First-principles data

transition-state theory on r2SCAN+rVV10 gives WF6 adsorbed on a-Al2O3 slab with 7.2 surface OH per nm² (surface cell area 1.11 nm², p = 10 Pa) (remark: not checked against measurements; includes a surface proton's move; one patch of a glass that a learned potential made; the slab has a lower form) a base-10 logarithm of the equilibrium fractional coverage of the intact adsorbate at 250 °C, without reactions of 0.0.

transition-state theory on r2SCAN+rVV10 gives MoCl5 adsorbed on a full inhibitor layer of aniline (bound by aniline → C6H6N* + H*; 1.4 per nm²), less one molecule per cell, on dried a-SiO2 substrate with strained Si exposed at the surface and free OH at 1.4 groups/nm² (surface cell area 1.45 nm², p = 10 Pa) (remark: not checked against measurements; one patch of a glass that a learned potential made; the slab has a lower form; with estimated vibrations) a base-10 logarithm of the equilibrium fractional coverage of the intact adsorbate at 400 °C, without reactions of -6.7.

transition-state theory on rev-vdW-DF2//r2SCAN+rVV10 gives MoO2Cl2 adsorbed on a full inhibitor layer of butanethiol (bound by BuSH → C4H9* + S* + ½ H2; 2.7 per nm²), less one molecule per cell, on bare W(110) surface (surface cell area 1.48 nm², p = 10 Pa) (remark: not checked against measurements; with estimated vibrations) a base-10 logarithm of the equilibrium fractional coverage of the intact adsorbate at 400 °C, without reactions of 0.0.

transition-state theory on optB88-vdW//r2SCAN+rVV10 predicts that Mo(CO)6 adsorbed on a full inhibitor layer of hexafluoroacetylacetone (enol) (bound by Hhfac → C5HO2F6* + ½ H2; 2.6 per nm²) on bare Mo(110) surface (surface cell area 1.54 nm², p = 10 Pa) (remark: not checked against measurements; with estimated vibrations) has a base-10 logarithm of the equilibrium fractional coverage of the intact adsorbate at 250 °C, without reactions of -8.0.

transition-state theory on r2SCAN+rVV10 gives HfCl4 adsorbed on a full inhibitor layer of (dimethylamino)trimethylsilane (bound by SiMe3(NMe2) + H* → SiC3H9* + C2H7N; 2.8 per nm²), less one molecule per cell, on Cu2O(100) with 5.6 bridging OH/nm² (model of native copper oxide) (surface cell area 1.43 nm², p = 10 Pa) (remark: not checked against measurements; with estimated vibrations) a base-10 logarithm of the equilibrium fractional coverage of the intact adsorbate at 250 °C, without reactions of 0.0.

transition-state theory on optB88-vdW//r2SCAN+rVV10 predicts that MoF6 adsorbed on a full inhibitor layer of acetic acid (bound by AcOH + NH2* → C2H3O2* + NH3; 4.3 per nm²) on amorphous Si3N4 with 4.3 NH2 and 4.3 NH per nm² (1.16 nm² cell, gas at 10 Pa) (remark: not checked against measurements; one patch of a glass that a learned potential made; the slab has a lower form; with estimated vibrations) has a base-10 logarithm of the equilibrium fractional coverage of the intact adsorbate at 400 °C, without reactions of -7.0.

transition-state theory on optB88-vdW//r2SCAN+rVV10 predicts that bis(cyclopentadienyl)dihydridomolybdenum adsorbed on a full inhibitor layer of acetylacetone (enol) (bound by Hacac → C5H7O2* + ½ H2; 3.4 per nm²) on clean TiN(100) (surface cell area 1.78 nm², p = 10 Pa) (remark: not checked against measurements; with estimated vibrations) has a base-10 logarithm of the equilibrium fractional coverage of the intact adsorbate at 250 °C, without reactions of -7.1.

transition-state theory on optB88-vdW//r2SCAN+rVV10 gives tricarbonyl(trimethylenemethane)ruthenium adsorbed on a full inhibitor layer of CF3COOH (bound by CF3COOH → C2O2F3* + ½ H2; 6.3 per nm²) on bare Ru(0001) surface (surface cell area 1.57 nm², p = 10 Pa) (remark: not checked against measurements; with estimated vibrations) a base-10 logarithm of the equilibrium fractional coverage of the intact adsorbate at 250 °C, without reactions of -10.2.